We ran HSE06-D3(BJ)//r2SCAN+rVV10 on the reaction O-[C4H12NSi]* + Zr(NMe2)4 → O-Zr(NMe2)3* + [C4H12NSi]NMe2* (Zr(NMe2)4 = tetrakis(dimethylamido)zirconium) at a full inhibitor layer of bis(dimethylamino)dimethylsilane (bound by SiMe2(NMe2)2 + H* → SiC4H12N* + C2H7N; 2.3 per nm²), less one molecule per cell, on hydroxylated monoclinic ZrO2(-111), with 4.5 bridging OH per nm² (1.33 nm² cell) (remark: not checked against measurements; an unconfirmed saddle) and found that its TS energy relative to separated reactants is 1.97 eV and its reaction barrier from the adsorbed state is 4.16 eV. We ran PBEsol on HSE06 geometries on a vacancy–vacancy defect pair (V_O–V_Hf) in polar orthorhombic hafnia [Pca2_1] (charge -3, spin 1/2, on the O site with 3 Hf at a mean 2.10 Å, about C1 symmetry, nucleus: O with 4 Hf at 2.12 to 2.24 Å, 2.24 Å from the atom with the most spin) (remark: the electron may be partly the host's own) and found that its isotropic ¹⁷O HFCC is -16.0 MHz, its electron–nuclear dipolar coupling constant T for ¹⁷O (A∥ = A_iso + 2T) is -1.32 MHz, its nuclear quadrupole coupling constant of ¹⁷O is -1.42 MHz and its integrated spin magnetization in the atom's Voronoi volume is 0.013 electrons. We ran ωB97M-V/SMD//B3LYP-D4 on HF2⁻-mediated Si–O bond scission in the SiO2 model cluster Si(OH)3-OSi(OH)3 in water (no further explicit waters, etchant at 1 mol/L, associative path) (remark: this method missed its lab check; the change with temperature is unreliable; with so few waters the separated reactants lie too high, so the etchant seems too reactive) and found that its maximum Gibbs energy rise from the reactants or any minimum to a later transition state at 80 °C is 44.2 kJ/mol and its log10 of the reaction rate per bond in 1/s from the Eyring equation at 80 °C with 1 M etchant is 6.3. We ran LAK on r2SCAN geometries on an In atom (neighbours O at 2.04, 2.07, 2.11, 2.15 and 2.20 Å; nearest metal Ga at 3.19 Å; 4.93 Å from the defect) at an O vacancy holding one H (charge 0; as H on metal; the missing O was bonded to 2 Ga and 1 Zn; nearest metals Zn at 1.8 Å, Ga at 1.9 Å, Ga at 1.9 Å, Zn at 3.2 Å and In at 3.3 Å) in amorphous-phase InGaZnO4 (remark: a learned potential made the glass; it may ionize in a larger cell; this form is never the stable one in HSE06) and found that its s-projected atomic spin population (PAW sphere) is 0.003 electrons, its atomic p spin population (PAW sphere) is 0.002 electrons and its d-projected spin population within the atomic PAW sphere is 0.001 electrons. When the reaction Al-N + H2 → Al-H + H-N of one molecule with one Al-N bond in vitreous AlN (at one 1.9 Å bond picked as typical, with the attacked Al bonded to 4 N, and the leaving N to 4 Al at angles of 112°, 116° and 121° to the bond, with the molecule beside it, before it reacts) is calculated with r2SCAN+rVV10 (remark: a learned potential made the glass), the leaving-group distance d(Al–N_lg) at the attacked Al is 1.91 Å, the distance between the attacked Al and the attacking H of the molecule is 2.03 Å, the interatomic distance between the reacting molecule's attacking H and the migrating H is 0.76 Å and the leaving N–transferred H separation is 2.60 Å. We ran HSE06 ΔSCF on r2SCAN geometries on a silicon–chlorine defect pair (Si_Al–Cl_O) in corundum (aluminum oxide) (charge 0, atom: Al with 5 O at 1.80 to 2.08 Å and 1 Cl at 2.12 Å, 2.1 Å from the defect) (remark: such values missed their lab check, which had only other elements) and found that its Al 2p BE shift vs. pristine crystal is 0.15 eV. When the reaction BH3(g) → BH2* + H* (dissociative adsorption) at the two atoms of one dimer (bare Si and bare Si) on clean Si(001)-2×1 with a single Sn atom at the nearest non-bonded equivalent surface site (2.36 nm² slab cell) is calculated with r2SCAN+rVV10, the ZPE correction to the activation barrier, relative to the adsorbed state is -0.05 eV, the ZPE correction to the apparent activation barrier, measured from the separated reactants is 0.06 eV, the change in the pre-reaction adsorption energy on including ZPE is 0.10 eV and the ZPE(product) − ZPE(separated reactants) is 0.07 eV. We ran r2SCAN+rVV10 on r2SCAN geometries on a single Ru interstitial in amorphous SiOₓ, x = 1.5 (in charge state +2, EF = (E_VBM + E_CBM)/2, averaged over the most favourable site per cell) (remark: not checked against measurements; the glass is a bond-switching model; the glass settled further in some cells) and found that its solution energy with respect to elemental bulk Ru is 4.48 eV and its solution energy relative to a free ruthenium atom is -2.19 eV. We ran ωB97X-D3(BJ) on gaseous HfEt(NMe2) (name: (dimethylamido)(ethyl)hafnium) and found that its zero-point vibrational energy (ZPVE) is 3.954 eV. When a Si atom (in SiH; bonded to H, and to 3 Ru of the surface) of reacted SiH2 (split into SiH (on Ru) and H (on Ru)) on bare Ru(0001) (coverage 0.99 per nm²) is calculated with r2SCAN on r2SCAN+rVV10 geometries (remark: other products may be lower), the ground-state QTAIM charge of Si is 1.19 e, the Q_Bader of Si (final state, incl. core-hole charge) is 0.14 e and the adsorbate Bader electron gain in the core-hole state (overstates charge transfer) is 1.70. We ran DFT-r2SCAN on an O atom (neighbours Ga at 1.83 Å (which has 4 O), Ga at 1.94 Å (5 O), Zn at 2.05 Å (5 O); H at 2.29 Å; 2.29 Å from the defect) at interstitial H (charge 0; as H on metal; nearest metals Zn at 1.7 Å, Ga at 1.9 Å, Ga at 2.7 Å, Zn at 2.9 Å and Ga at 2.9 Å) in amorphous Ga-Zn oxide (Ga:Zn = 1:2) (remark: a learned potential made the glass; the structure isn't a minimum in HSE06; this form is never the stable one in HSE06) and found that its s-projected atomic spin population (PAW sphere) is 0.004 electrons and its atomic p spin population (PAW sphere) is 0.105 electrons. When an O atom (bonded to 1 In and 2 Zn; 3.21 Å from the defect) at an O vacancy (charge 0; the missing O was bonded to 2 In and 1 Zn; nearest metals In at 1.7 Å, Zn at 2.0 Å, In at 2.2 Å, In at 3.1 Å and Zn at 3.8 Å) in amorphous InZnO_x (In/Zn = 1/1) is calculated with HSE06 on r2SCAN geometries (remark: such values missed their lab check; a learned potential made the glass), the oxygen-17 quadrupolar coupling C_Q is 4.66 MHz. We ran CCSD(T)//ωB97X-D3(BJ) on gaseous SiEt(NMe2) (name: (dimethylamido)(ethyl)silicon) (remark: not checked against measurements) and found that its IP_vert is 7.89 eV and its adiabatic ionization energy (AIE) is 7.51 eV. When the reaction [C4H9S]* + Hf(NMe2)4 → NMe2* + [C4H9S]Hf(NMe2)3* (Hf(NMe2)4 = tetrakis(dimethylamido)hafnium) at a full inhibitor layer of diethyl sulfide (bound by Et2S → C4H9S* + ½ H2; 2.7 per nm²), less one molecule per cell, on clean (111) surface of copper (surface cell area 1.48 nm², p = 10 Pa) is calculated with transition-state theory on rev-vdW-DF2//r2SCAN+rVV10 (remark: not checked against measurements; the product can fall back, so it assumes a further step that takes 1 s; with estimated vibrations), the log10 of the net rate per site in s⁻¹ at 150 °C, ignoring competing reactions is -25.3, the log10 of the net rate per site in s⁻¹ at 250 °C, ignoring competing reactions is -24.0 and the log10 of the net rate per site in s⁻¹ at 350 °C, ignoring competing reactions is -23.1. We ran LAK on r2SCAN geometries on an O atom (bonded to 3 In and 1 Zn; 2.00 Å from the defect) at an O vacancy (charge +2; the missing O was bonded to 3 In and 1 Zn; nearest metals In at 2.1 Å, In at 2.2 Å, Zn at 2.3 Å, In at 2.7 Å and Zn at 3.2 Å) in amorphous InZnO_x (In/Zn = 2/1) (remark: such values missed their lab check; a learned potential made the glass; includes a lasting rearrangement of the glass) and found that its oxygen-17 quadrupolar coupling C_Q is -1.59 MHz. We ran rev-vdW-DF2 on N(CH3)3 adsorbed on the Al/Ni termination of NiAl(110) and found that its minimum bond length from adsorbed-species nitrogen to surface aluminum is 2.22 Å and its d(C–N) in the adsorbate is 1.48 Å. Experiment gives SiC (3C, F-43m) a defect level above the valence band of 730 meV (for B, acceptor, approximate). We ran DFT-r2SCAN on boron replacing carbon in 3C-silicon carbide [F-43m] (lowest formation energy configuration for each q) (remark: not checked against measurements) and found that its (-/0) charge transition level above the VBM is 0.42 eV, its shift per unit pressure of the (0/-1) defect level measured from the valence band edge, ET − EV is 3 meV/GPa and its d(EC − ET)/dp, 0/-1 level is -5 meV/GPa. We ran rev-vdW-DF2 on Mo(cyclo-CCHCHCHCH)(CO)2(NO) adsorbed on the Mo(321) surface and found that its shortest bond from adsorbate Mo to surface Mo is 2.60 Å, its minimum bond length from adsorbed-species carbon to surface molybdenum is 2.11 Å, its minimum bond length from adsorbed-species oxygen to surface molybdenum is 2.04 Å, its minimum bond length from adsorbed-species nitrogen to surface molybdenum is 2.00 Å, its d_max(Mo-C) within the adsorbate is 2.42 Å and its largest C-C bond length inside the adsorbate is 1.51 Å. We ran RPBE//rev-vdW-DF2 on Al(acac)I adsorbed on Al/Sc-terminated Al3Sc(111) (acac: acetylacetonate) (remark: the same calculation in rev-vdW-DF2 missed its lab check; some starts fell apart, so it may be short-lived) and found that its formation energy (reference states: Al(s), CH4(g), H2O(g), HI(g), H2(g)) is 3.79 eV. We ran PBEsol + dilute-defect thermodynamics on yttrium on the aluminum site in Al3Y [P6_3/mmc] (remark: not checked against measurements) and found that its effective E_f of the defect in stoichiometric material at low T is 2.50 eV. We ran PBE0-D3(BJ)/SMD//B3LYP-D4 on the aqueous Si etch reaction in which HF aided by acetic acid cleaves the Si-Si bond of the model cluster Si(SiH3)(OH)2-SiH3 (microsolvated by 3 additional H2O, c(preassociated etchant) = 1 mol/L, associative path) (remark: this method missed its lab check) and found that its free energy of the pre-reaction complex with respect to the isolated reactants at 25 °C is 11.2 kJ/mol, its Gibbs free energy change at 25 °C from the separated reactants to transition state 1 (Si-F bond-forming step) is 45.2 kJ/mol, its relative Gibbs energy of the intermediate adduct (25 °C, separated reactants taken as zero) is 37.0 kJ/mol, its relative Gibbs energy of TS2 at 25 °C (Si-Si bond cleavage and 2 H transfers, separated reactants = 0) is 68.0 kJ/mol and its ΔG of the product complex vs. separated reactants (25 °C) is -100.3 kJ/mol. When AlH(CH3)2I* -> AlH(CH3)2* + I* on γ-TiAl(110) with Al termination is calculated with harmonic transition-state theory on optB88-vdW//rev-vdW-DF2 (remark: the same calculation in rev-vdW-DF2 missed its lab check on barriers; only an estimate, as no saddle converged), the log10 of the reverse rate constant in s⁻¹ at 300 °C, per site at unit coverages is 9.6. We ran r2SCAN+rVV10 on the band of the C-C stretch of CH bonded to two C (mixed with the bend of CH bonded to two C; the highest in wavenumber of 4 such; 2 modes per cell) at the reacting site after the step O-H* + SiPh(OMe)3 → O-SiPh(OMe)2* + MeOH on α-cristobalite SiO2(101) surface with 4.9 single silanol groups per nm² (lateral cell size 1.6 nm²) (remark: such values missed their lab check in r2SCAN+rVV10; the product may have lower forms) and found that its harmonic vibrational frequency of the band's lowest mode is 1606 cm⁻¹ and its highest harmonic frequency in the band is 1630 cm⁻¹. When CLu3Tl [Pm-3m] (geometry optimized at the r²SCAN level) is calculated with r2SCAN+SOC + Boltzmann transport with a constant mean free path (remark: the same calculation in r2SCAN missed its lab check; its Fermi surface is small, so slight doping could change this greatly), the ordinary RH at 295 K (low-field limit, negative if electron-like) is -319 ×10⁻¹⁰ m³/C.